Simulation summary

At the PET-MAD-S 1.6 (machine-learned potential) level, In1 S2 Sb1 (C2/m) shows a formation energy of -0.52 eV per atom.

According to DFT-r2SCAN, Zr<sub>2</sub>GeC MAX phase has a formation energy of -0.94 eV per atom.

According to PET-OMAD-S (machine-learned potential), Cd2 Pb8 S1 Se3 Te6 (Pm) (remark: doubtful: the cells may differ in a second way, such as a distortion that only some of them made, so their differences needn't come from the stated change) has a formation energy of -0.31 eV per atom.

At the DFT-HSE06 level, Ag6 Al1 Mg5 (Immm) shows a formation energy of -0.22 eV per atom.